Simulation summary

[DD-PBE0 on HSE06 geometries] m-hafnia, Lu_Hf defect, charge +1, spin 1, about C1 symmetry, nucleus: O with 3 Hf at 2.05 to 2.15 Å, 2.66 Å from the atom with the most spin (remark: a lower, rearranged state exists; the sign means little, as η is near 1): ¹⁷O quadrupole coupling constant = -1.06 MHz
[r2SCAN on HSE06 geometries] α-Al2O3 (R-3c), Ni on Al's site, charge -1, spin 1, about C3 symmetry, nucleus: O with 3 Al at 1.81 to 1.92 Å and 1 Ni at 1.98 Å, 1.98 Å from the atom with the most spin, mean of 6 alike: ¹⁷O quadrupole coupling constant = 2.17 MHz, net unpaired spin inside the atomic Voronoi polyhedron = 0.052 electrons
[r2SCAN on HSE06 geometries] baddeleyite (zirconium dioxide), Hf_Zr–Ti_Zr pair, charge -2, spin 1, about C1 symmetry, nucleus: O with 2 Zr at 2.11 to 2.20 Å, 1 Hf at 2.12 Å and 1 Ti at 2.31 Å, 2.31 Å from the atom with the most spin: ¹⁷O quadrupole coupling constant = -0.78 MHz, net unpaired spin inside the atomic Voronoi polyhedron = 0.024 electrons
[DD-PBE0 on HSE06 geometries] zircon-type hafnium silicate, La_Hf–La_Hf pair, charge -1, spin 1/2, about C2h symmetry, nucleus: O with 1 Si at 1.61 Å, 1 Hf at 2.16 Å and 1 La at 2.27 Å, 4.18 Å from the atom with the most spin, mean of 2 alike (remark: the sign means little, as η is near 1): ¹⁷O quadrupole coupling constant = -2.59 MHz
[r2SCAN on HSE06 geometries] monoclinic gallium(III) oxide, Li_Ga–Zn_Ga pair, charge 0, spin 1/2, on the Ga site with 4 O at a mean 1.84 Å and the Ga site with 4 O at a mean 1.84 Å, about C1 symmetry, nucleus: O with 2 Ga at 1.85 to 1.96 Å and 1 Zn at 1.94 Å, 2.28 Å from the atom with the most spin: ¹⁷O quadrupole coupling constant = 2.07 MHz, net unpaired spin inside the atomic Voronoi polyhedron = 0.336 electrons